DFT results

Ba2CuZnO4 in P4/mmm, Al substituting for Cu, 1 in 4 | GGA-PBEsol | ΔE_sub: -4.34 eV
tetragonal LaCo2SiP in No. 107, Se substitutional on P, 1 in 5 | PET-OMat-S (machine-learned potential) | ΔE_sub: 0.69 eV
rhombohedral carbon in No. 166, substitutional Si atom (site 1 of 2), 1 in 64 | rMS-RPBEl (remark: doubtful: it includes the strain energy of another functional's geometry) | ΔE_sub: 3.97 eV
trigonal ZrIrAs in No. 157, Si substitutional on As (next to 3 Ir and 6 Zr), 1 in 9 | r²SCAN | ΔE_sub: -0.77 eV
triclinic CrSnS2 in No. 2, N substitutional on S, 1 in 16 | GGA-PBEsol | ΔE_sub: 0.73 eV
In3AlAs2Sb2 in P3m1, Ge substituting for Sb (site 2 of 2), 1 in 8 | LDA (remark: doubtful: it includes the strain energy of another functional's geometry) | ΔE_sub: 0.28 eV
galena (lead(II) sulfide), Mg substitutional on Pb, 1 in 16 | vdW-DF2 | ΔE_sub: -1.17 eV
tetragonal ZrTiSn in No. 129, Ta substitutional on Zr, 1 in 8 | PET-MAD-S 1.6 (machine-learned potential) | ΔE_sub: 1.67 eV
Co4GaSe8 in I-4m2, Te substituting for Se (4-fold site), 1 in 16 | r²SCAN | ΔE_sub: 0.61 eV
2H-tungsten disulfide in No. 194, Se substitutional on S, 1 in 16 | LDA (remark: doubtful: it includes the strain energy of another functional's geometry) | ΔE_sub: 0.96 eV
chalcopyrite silver aluminum telluride, P substitutional on Te, 1 in 16 | HSE06 (remark: doubtful: it includes the strain energy of another functional's geometry) | ΔE_sub: 1.55 eV
Sc2Ru3Ni in R-3m, Hf substituting for Sc, 1 in 8 | vdW-DF-cx (remark: doubtful: it includes the strain energy of another functional's geometry) | ΔE_sub: 0.09 eV
orthorhombic Ba2SrPd4Bi3 in No. 21, Sn substitutional on Bi (5-fold site), 1 in 9 | GGA-PBEsol | ΔE_sub: -0.34 eV
hexagonal Cu6ZnGa in No. 187, Pd substitutional on Cu (site 1 of 2), 1 in 18 | GGA-PBEsol | ΔE_sub: -0.68 eV
orthorhombic Ta3B4 in No. 71, Sn substitutional on Ta (7-fold site), 1 in 15 | HSE06 (remark: doubtful: it includes the strain energy of another functional's geometry) | ΔE_sub: 5.63 eV
InGa5Sb6 in P2, Ti substituting for Ga (site 2 of 3), 1 in 10 | r²SCAN | ΔE_sub: 0.80 eV
tetragonal Ba2Al in No. 139, Hg substitutional on Al, 1 in 9 | r2SCAN+SOC (remark: doubtful) | ΔE_sub: -1.20 eV
TiAl3-type TaPd3, Mo substitutional on Pd (site 1 of 2), 1 in 27 | BLYP (remark: doubtful: it includes the strain energy of another functional's geometry) | ΔE_sub: 1.28 eV
orthorhombic La2ScIr4Sb3 in No. 21, Ag substitutional on Ir (site 1 of 3), 1 in 12 | SevenNet-0 (machine-learned potential) | ΔE_sub: 0.66 eV
orthorhombic Ca2PtPd3Ga4 in No. 21, Cd substitutional on Ga (site 2 of 3), 1 in 12 | LDA (remark: doubtful: it includes the strain energy of another functional's geometry) | ΔE_sub: 0.63 eV
cubic MgZn3S4 in No. 215, Bi substitutional on S, 1 in 16 | LAK (remark: doubtful: it includes the strain energy of another functional's geometry) | ΔE_sub: 4.41 eV
orthorhombic Cs3H2F in No. 71, Ba substitutional on Cs (site 2 of 2), 1 in 27 | HSE06 (remark: doubtful) | ΔE_sub: 0.19 eV
enargite-type Cu3SbS4, Si substitutional on S (site 3 of 3), 1 in 16 | GGA-PBEsol | ΔE_sub: 1.47 eV
wurtzite-stannite copper zinc silicon sulfide, Pt substitutional on Zn, 1 in 4 | r²SCAN | ΔE_sub: 2.61 eV
hexagonal Na3TeH in No. 194, I substitutional on Te, 1 in 6 | SG4 | ΔE_sub: 0.80 eV
Ba2HgSbBi in Cmc21, S substituting for Sb, 1 in 6 | PBEsol+D3 (remark: doubtful: it includes the strain energy of another functional's geometry) | ΔE_sub: -1.52 eV
orthorhombic GeSiCSn in No. 26, Ga substitutional on Si, 1 in 8 | HSE06 | ΔE_sub: 0.57 eV
tetragonal YCu2O4 in No. 88, Zr substitutional on Y, 1 in 4 | SevenNet-0 (machine-learned potential) | ΔE_sub: -0.14 eV
delafossite silver indium oxide in No. 166, Ti substitutional on In, 1 in 7 | r2SCAN+SOC | ΔE_sub: -3.33 eV
tetragonal SrMg4Pd2 in No. 136, Ni substitutional on Pd, 1 in 8 | GGA-PBEsol | ΔE_sub: 1.44 eV
Pb5Se2Te3 in C2/m, Na substituting for Pb (next to 6 Se), 1 in 15 | MACE-MPA-0 (machine-learned potential) | ΔE_sub: -0.75 eV
TiNbMo in P3m1, Ta substituting for Mo, 1 in 9 | vdW-DF2 (remark: doubtful: it includes the strain energy of another functional's geometry) | ΔE_sub: 0.28 eV